DFT results

We ran rev-vdW-DF2 on an ordered monolayer of the phosphonic acid C12H27O3P (R-PO(OH)2 → RPO3H* + ½ H2, R = dodecyl) on bare Cu(111) (5.21 molecules per nm², 2 per cell) (remark: not checked against measurements) and found that its per-molecule reaction energy ΔEr (from the uncoated surface and gaseous reactant, ΔEr < 0 favorable) is -2.23 eV, its areal reaction energy ΔE/A (uncoated surface and gas as reference, ΔE < 0 favorable) is -11.6 eV/nm² and its WF of the uncoated surface is 5.07 eV. We ran r2SCAN on Si-site Co at the coincidence heterointerface of CoSi2(111) (Si termination) with TaN(0001) (WC prototype, Ta termination) (one antisite in an interface area of 0.86 nm², surface-cell ratio 7:12, relative rotation 10.9°, mismatch accommodated in TaN (-2.2%, -2.2%)) (remark: not checked against measurements; an idealized interface, with no sites tried inside the TaN; the antisite atom relaxes over 1 Å off that site) and found that its minimum segregation energy over all sites, relative to a substitutional site in bulk CoSi2 (negative if bound) is -0.34 eV.